First-principles data

When the reaction SiH<sub>4</sub>* → SiH<sub>3</sub>* + H* on Ni-terminated δ-Ni<sub>2</sub>Si(100) (axes b < a < c) precovered with 2.9 CH<sub>2</sub>CHCH<sub>2</sub> per nm² (surface cell area 1.05 nm²) is calculated with RPBE//rev-vdW-DF2 (remark: the layer rearranges into a higher form than its reference, and a lower one may exist; no saddle was found on the path), the E<sub>max</sub>(proposed path) − E(adsorbed reactant) is 0.03 eV, the peak energy of the proposed pathway relative to the adsorbed products at infinite separation is 0.06 eV, the maximum energy along the proposed reaction path, relative to the gas-phase reactant is -0.42 eV and the E<sub>top</sub> − E<sub>top</sub>(clean surface) for the proposed reaction path, both vs. gas phase is 0.66 eV.
When the reaction SiH2Br2* → SiHBr2* + H* on Si-terminated Mo5Si3(110) is calculated with optB88-vdW//rev-vdW-DF2 (remark: the same calculation in rev-vdW-DF2 missed its lab check; it probably has a faster way to split; no saddle was found on the path), the E<sub>max</sub>(proposed path) − E(adsorbed reactant) is 0.00 eV and the maximum energy along the proposed reaction path, relative to the gas-phase reactant is -1.38 eV.